{"compound": "the third transition state in the aqueous cleavage of the Si-H bond of SiH2F-H by water", "system": "3 further explicit waters, in pure water, associative path; at this point: Si-H breaks and H transfer", "method": "ωB97M-V/SMD//B3LYP-D4", "Si–H(leaving group) Wiberg bond index": 0.41, "IAO net charge q(Si) of the central atom [e]": 1.28, "IAO partial charge of the leaving hydrogen atom [e]": -0.27}
{"compound": "zinc-blende Si0.5Ge0.5", "system": "Mn in an interstitial position (Mn_i), an ordered alloy, in its lowest form at each charge", "method": "DFT-HSE06", "remark": "not checked against measurements", "ΔEf (q = +2, EF = E_VBM) at a hydrostatic volume change ΔV/V0 = -1.5% [meV]": 111, "ΔEf (q = +2, EF = E_VBM) at a hydrostatic volume change ΔV/V0 = +1.5% [meV]": -107, "change in defect formation energy at -2% biaxial strain in the (001) plane, most favorable orientation, charge state +2, Fermi level at the VBM [meV]": 387, "change in defect formation energy at +2% biaxial strain in the (001) plane, most favorable orientation, charge state +2, Fermi level at the VBM [meV]": 160, "formation energy at -1% strain under [110] uniaxial stress relative to the unstrained crystal, charge state +2, energetically most favourable orientation, Fermi level at the valence band maximum [meV]": 187, "formation energy at +1% strain under [110] uniaxial stress relative to the unstrained crystal, charge state +2, energetically most favourable orientation, Fermi level at the valence band maximum [meV]": 38}
{"compound": "the gas-phase dissociative ionization e⁻ + Ru(CO)(NH3) → Ru(NH3) + CO⁺ + 2 e⁻", "method": "r²SCAN-D4//ωB97X-D3(BJ)", "remark": "not checked against measurements; a ground state's spin is unsure", "0 K thermochemical limit for the reaction [eV]": 17.05}
{"compound": "β-Si3N4", "system": "vacancy on the N sublattice, 6h N site, charge +1, no free-carrier scattering, 1e20 defects/cm³, averaged over directions", "method": "HSE06 (partly with r²SCAN force constants) + T-matrix and Boltzmann transport", "remark": "the same calculation in r2SCAN missed its lab check on dopants that give free carriers; the defect's scattering is probably a little low; this method makes the pure crystal's conductivity far too high; a lower structure may have been missed; this charge state may not be the stable one", "excess thermal resistivity at 300 K [m K/kW]": 7.1}
{"compound": "unsupported 2-cation-layer HfO2 (001) slab cleaved from the tetragonal P42/nmc phase", "system": "indexed on a 3.6 × 3.6 × 5.2 Å cell, with 2 H2O taken up on each face per 25 Å² cell", "method": "r²SCAN+rVV10", "remark": "not checked against measurements; the film left that phase as it relaxed, and what it became depends on the search", "⟨q_Bader⟩ of cations in cation layer 1 (surface layer = 1, average of both faces) [e]": 2.69}
{"compound": "Ti(CH3)2* dissociation to Ti(CH2)(CH3)* + H* over Si-terminated TiSi(210) (lattice constants b < c < a)", "method": "harmonic transition-state theory on r²SCAN+rVV10//rev-vdW-DF2", "remark": "the same calculation in rev-vdW-DF2 missed its lab check on barriers", "log10 of the forward rate coefficient in s⁻¹ at 200 °C": 2.9, "log10 of the forward rate coefficient in s⁻¹ at 300 °C": 4.7, "log10 of the forward rate coefficient in s⁻¹ at 400 °C": 6.0, "base-10 logarithm of the per-site reverse rate constant in s⁻¹ at 300 °C and unit coverages": 8.0}
{"compound": "cubic NiSi2 (nickel silicide)", "space_group": "Fm-3m, no. 225", "system": "P randomly substituted for Si, 2.9 per 100 lattice sites, or 4% of the Si sites", "method": "r²SCAN on PBEsol geometries", "electronic density of states at the Fermi energy, N(EF) [states/(eV atom)]": 0.27}
{"compound": "gas-phase dissociative electron attachment e⁻ + Hf(NMe2)(OH) → Hf(OH) + NMe2⁻", "method": "CCSD(T)//ωB97X-D3(BJ)", "remark": "not checked against measurements", "0 K thermochemical limit for the reaction [eV]": 3.47}
{"compound": "gaseous MoCl4Br⁺", "system": "singlet, cation of: bromotetrachloromolybdenum", "method": "r²SCAN-D4//ωB97X-D3(BJ)", "E(triplet) − E(singlet) [eV]": 0.80}
{"compound": "bare (0001) face of ruthenium", "system": "(cyclopentadienyl)tris(dimethylamido)hafnium adsorbed on a full inhibitor layer of butanoic acid (bound by nPrCOOH → C4H7O2* + ½ H2; 6.3 per nm²), less one molecule per cell,, 1.57 nm² cell", "method": "optB88-vdW//r²SCAN+rVV10", "remark": "not checked against measurements", "non-dissociative adsorption energy (negative if bound) [eV]": -0.83}
{"compound": "NO adsorbed on bare cubic TaN(100), distorted", "system": "coverage 0.65 per nm², intact", "method": "r²SCAN+rVV10", "remark": "the program warned about an electronic state; the thin slab distorts; the surface is metastable, as it has a lower form; a bond of the surface opens", "Q_Bader(adsorbate), net [e]": -1.32, "ΔΦ [eV]": 0.40, "unsigned net spin moment of the adsorbate by Hirshfeld population analysis [μB]": 0.00}
{"compound": "CH4N2S binding to [Ni(H2O)6]²⁺ in water (giving [Ni(CH4N2S)(H2O)5]²⁺ + H2O)", "system": "ligand, in any protonation state: thiourea", "method": "LC-ωPBE-D3(BJ)/SMD//B3LYP-D4 with no outer waters", "remark": "the same calculation in ωB97M-V/SMD missed its lab check; the method's mean absolute error on like measurements is 8.8 log units", "log K for binding at 25 °C": 2.5}